Computed values

Task: estimate the rev-vdW-DF2 result for the reaction Sc(acac)3* → Sc(CH3C(O)CHC(CH2)O)(acac)2* + H* on Al/Sc-terminated Al3Sc(111) precovered with 4.9 CH3 per nm² (2.03 nm² cell, acac: acetylacetonate) (remark: this method missed its lab check on clean surfaces' barriers; it binds differently on the clean surface).
Answer: difference in gas-referenced transition-state energy between the covered and clean surfaces (covered − clean) 1.89 eV

Task: estimate the r²SCAN result for the Cd_In–H_i complex in zinc-blende InP (F-43m) (most stable geometry for each charge state).
Answer: relaxation volume in charge state 0 10.8 Å^3, biaxial strain coefficient of the formation energy, (001) plane, tensile strain positive, charge state q = 0 -42 meV/%, lowest slope of formation energy vs. tensile strain among defect orientations, uniaxial stress along [110], charge 0 -24 meV/% and rate of change of the formation energy with uniaxial-stress tensile strain along [110], q = 0, highest value over orientations -17 meV/%